Simulation summary

rock-salt CsBr (Fm-3m), electrons by r2SCAN with spin–orbit coupling -> Seebeck coefficient at 300 K (doping 1e+18 per cm³) -370 μV/K, Seebeck coefficient at 300 K (doping 1e+19 per cm³) -183 μV/K, Seebeck coefficient at 300 K (doping 1e+20 per cm³) -54 μV/K
orthorhombic CaTiO₃ (Imma, orthorhombic), hole transport by r2SCAN with spin–orbit coupling -> Seebeck coefficient at 300 K (doping 1e+18 per cm³) 646 μV/K, Seebeck coefficient at 300 K (doping 1e+19 per cm³) 448 μV/K, Seebeck coefficient at 300 K (doping 1e+20 per cm³) 252 μV/K, Seebeck coefficient at 300 K (doping 1e+21 per cm³) 91 μV/K
orthorhombic LiCl·H₂O (Cmcm, orthorhombic), hole transport by HSE06 with spin–orbit coupling -> Seebeck coefficient at 300 K (doping 1e+18 per cm³) 743 μV/K, Seebeck coefficient at 300 K (doping 1e+19 per cm³) 545 μV/K, Seebeck coefficient at 300 K (doping 1e+20 per cm³) 348 μV/K, Seebeck coefficient at 300 K (doping 1e+21 per cm³) 166 μV/K
Ca2GaGeP (P21/m), electrons by HSE06 with spin–orbit coupling -> Seebeck coefficient at 300 K (doping 1e+18 per cm³) -549 μV/K, Seebeck coefficient at 300 K (doping 1e+19 per cm³) -354 μV/K, Seebeck coefficient at 300 K (doping 1e+20 per cm³) -170 μV/K, Seebeck coefficient at 300 K (doping 1e+21 per cm³) -47 μV/K
orthorhombic Cu₂CdGeTe₂S₂ (Fmm2, orthorhombic), electrons as charge carriers by HSE06 with spin–orbit coupling -> Seebeck coefficient at 300 K (doping 1e+18 per cm³) -331 μV/K, Seebeck coefficient at 300 K (doping 1e+19 per cm³) -162 μV/K, Seebeck coefficient at 300 K (doping 1e+20 per cm³) -51 μV/K
AsTeSe2 (P1), electrons by HSE06 with spin–orbit coupling -> Seebeck coefficient at 300 K (doping 1e+18 per cm³) -524 μV/K, Seebeck coefficient at 300 K (doping 1e+19 per cm³) -328 μV/K, Seebeck coefficient at 300 K (doping 1e+20 per cm³) -150 μV/K, Seebeck coefficient at 300 K (doping 1e+21 per cm³) -49 μV/K
hexagonal K₃As (P6₃/mmc, hexagonal), hole transport by HSE06 with spin–orbit coupling (remark: The holes are so heavy that they may hop rather than move in bands, which the calculation assumes) -> Seebeck coefficient at 300 K (doping 1e+18 per cm³) 829 μV/K, Seebeck coefficient at 300 K (doping 1e+19 per cm³) 630 μV/K, Seebeck coefficient at 300 K (doping 1e+20 per cm³) 432 μV/K, Seebeck coefficient at 300 K (doping 1e+21 per cm³) 235 μV/K
orthorhombic SrCaZnAsP (Cmc2₁, orthorhombic), hole transport by HSE06 with spin–orbit coupling -> Seebeck coefficient at 300 K (doping 1e+18 per cm³) 426 μV/K, Seebeck coefficient at 300 K (doping 1e+19 per cm³) 241 μV/K, Seebeck coefficient at 300 K (doping 1e+20 per cm³) 99 μV/K, Seebeck coefficient at 300 K (doping 1e+21 per cm³) 37 μV/K
m-ZrO₂, hole transport by r2SCAN with spin–orbit coupling -> Seebeck coefficient at 300 K (doping 1e+18 per cm³) 687 μV/K, Seebeck coefficient at 300 K (doping 1e+19 per cm³) 488 μV/K, Seebeck coefficient at 300 K (doping 1e+20 per cm³) 293 μV/K, Seebeck coefficient at 300 K (doping 1e+21 per cm³) 106 μV/K
monoclinic Cu₂GaAlSe₂S₂ (C2, monoclinic), hole transport by r2SCAN with spin–orbit coupling -> Seebeck coefficient at 300 K (doping 1e+18 per cm³) 547 μV/K, Seebeck coefficient at 300 K (doping 1e+19 per cm³) 355 μV/K, Seebeck coefficient at 300 K (doping 1e+20 per cm³) 192 μV/K, Seebeck coefficient at 300 K (doping 1e+21 per cm³) 88 μV/K
trigonal SrSiTeO₆ (P312, trigonal), hole transport by r2SCAN with spin–orbit coupling (remark: The holes are so heavy that they may hop rather than move in bands, which the calculation assumes) -> Seebeck coefficient at 300 K (doping 1e+18 per cm³) 827 μV/K, Seebeck coefficient at 300 K (doping 1e+19 per cm³) 628 μV/K, Seebeck coefficient at 300 K (doping 1e+20 per cm³) 430 μV/K, Seebeck coefficient at 300 K (doping 1e+21 per cm³) 233 μV/K
perovskite CaZrS₃, hole transport by HSE06 with spin–orbit coupling -> Seebeck coefficient at 300 K (doping 1e+18 per cm³) 417 μV/K, Seebeck coefficient at 300 K (doping 1e+19 per cm³) 229 μV/K, Seebeck coefficient at 300 K (doping 1e+20 per cm³) 97 μV/K, Seebeck coefficient at 300 K (doping 1e+21 per cm³) 56 μV/K
tetragonal BaS₃ (P4̄2₁m, tetragonal), hole transport by HSE06 with spin–orbit coupling -> Seebeck coefficient at 300 K (doping 1e+18 per cm³) 583 μV/K, Seebeck coefficient at 300 K (doping 1e+19 per cm³) 387 μV/K, Seebeck coefficient at 300 K (doping 1e+20 per cm³) 211 μV/K, Seebeck coefficient at 300 K (doping 1e+21 per cm³) 88 μV/K
MgZrO3 (R3c), electrons by r2SCAN with spin–orbit coupling -> Seebeck coefficient at 300 K (doping 1e+18 per cm³) -755 μV/K, Seebeck coefficient at 300 K (doping 1e+19 per cm³) -557 μV/K, Seebeck coefficient at 300 K (doping 1e+20 per cm³) -360 μV/K, Seebeck coefficient at 300 K (doping 1e+21 per cm³) -172 μV/K
orthorhombic Mg₂ScO₂(BO₃) (Pbam, orthorhombic), electrons as charge carriers by r2SCAN with spin–orbit coupling -> Seebeck coefficient at 300 K (doping 1e+18 per cm³) -633 μV/K, Seebeck coefficient at 300 K (doping 1e+19 per cm³) -436 μV/K, Seebeck coefficient at 300 K (doping 1e+20 per cm³) -246 μV/K, Seebeck coefficient at 300 K (doping 1e+21 per cm³) -97 μV/K
rhombohedral LiDyS₂ (R3̄m, rhombohedral), hole transport by DFT-HSE06 -> Seebeck coefficient at 300 K (doping 1e+18 per cm³) 572 μV/K, Seebeck coefficient at 300 K (doping 1e+19 per cm³) 373 μV/K, Seebeck coefficient at 300 K (doping 1e+20 per cm³) 176 μV/K, Seebeck coefficient at 300 K (doping 1e+21 per cm³) 55 μV/K
orthorhombic Y₂Se₃ (Fddd, orthorhombic), hole transport by HSE06 with spin–orbit coupling -> Seebeck coefficient at 300 K (doping 1e+18 per cm³) 487 μV/K, Seebeck coefficient at 300 K (doping 1e+19 per cm³) 292 μV/K, Seebeck coefficient at 300 K (doping 1e+20 per cm³) 121 μV/K, Seebeck coefficient at 300 K (doping 1e+21 per cm³) 26 μV/K
rhombohedral Ag₃Sc₃ZrS₈ (R3̄m, rhombohedral), electrons as charge carriers by r2SCAN with spin–orbit coupling (remark: The undoped crystal's own electrons and holes change the coefficient by 10 μV/K or more up to 10¹⁸ per cm³ at 900 K, and the second set's often at heavier doping and lower temperature too. Those values hang on the gap, and on giving electrons and holes the same relaxation time. r2SCAN usually makes a gap too narrow. HSE06 gives these bands a gap of 2.13 eV) -> Seebeck coefficient at 300 K (doping 1e+18 per cm³) -603 μV/K, Seebeck coefficient at 300 K (doping 1e+19 per cm³) -407 μV/K, Seebeck coefficient at 300 K (doping 1e+20 per cm³) -227 μV/K, Seebeck coefficient at 300 K (doping 1e+21 per cm³) -107 μV/K
triclinic LaCuW₂O₈ (P1̄, triclinic), hole transport by HSE06 with spin–orbit coupling -> Seebeck coefficient at 300 K (doping 1e+18 per cm³) 671 μV/K, Seebeck coefficient at 300 K (doping 1e+19 per cm³) 473 μV/K, Seebeck coefficient at 300 K (doping 1e+20 per cm³) 279 μV/K, Seebeck coefficient at 300 K (doping 1e+21 per cm³) 103 μV/K
MgCdSe2 (Pmc21), holes by HSE06 with spin–orbit coupling -> Seebeck coefficient at 300 K (doping 1e+18 per cm³) 549 μV/K, Seebeck coefficient at 300 K (doping 1e+19 per cm³) 353 μV/K, Seebeck coefficient at 300 K (doping 1e+20 per cm³) 174 μV/K, Seebeck coefficient at 300 K (doping 1e+21 per cm³) 50 μV/K
hexagonal CaAl₂O₄, hole transport by HSE06 with spin–orbit coupling -> Seebeck coefficient at 300 K (doping 1e+18 per cm³) 640 μV/K, Seebeck coefficient at 300 K (doping 1e+19 per cm³) 442 μV/K, Seebeck coefficient at 300 K (doping 1e+20 per cm³) 248 μV/K, Seebeck coefficient at 300 K (doping 1e+21 per cm³) 77 μV/K
hexagonal PrCuSn (P6₃/mmc, hexagonal), electrons as charge carriers by DFT-HSE06 -> Seebeck coefficient at 300 K (doping 1e+18 per cm³) -7 μV/K, Seebeck coefficient at 300 K (doping 1e+19 per cm³) -7 μV/K, Seebeck coefficient at 300 K (doping 1e+20 per cm³) -7 μV/K, Seebeck coefficient at 300 K (doping 1e+21 per cm³) -10 μV/K
scheelite-type HfSiO₄ (I4₁/a, tetragonal), electrons as charge carriers by r2SCAN with spin–orbit coupling (remark: The electrons are so heavy that they may hop rather than move in bands, which the calculation assumes) -> Seebeck coefficient at 300 K (doping 1e+18 per cm³) -792 μV/K, Seebeck coefficient at 300 K (doping 1e+19 per cm³) -594 μV/K, Seebeck coefficient at 300 K (doping 1e+20 per cm³) -395 μV/K, Seebeck coefficient at 300 K (doping 1e+21 per cm³) -195 μV/K
MgP4O11 (P21/c), holes by HSE06 with spin–orbit coupling (remark: The holes are so heavy that they may hop rather than move in bands, which the calculation assumes) -> Seebeck coefficient at 300 K (doping 1e+18 per cm³) 741 μV/K, Seebeck coefficient at 300 K (doping 1e+19 per cm³) 543 μV/K, Seebeck coefficient at 300 K (doping 1e+20 per cm³) 344 μV/K, Seebeck coefficient at 300 K (doping 1e+21 per cm³) 143 μV/K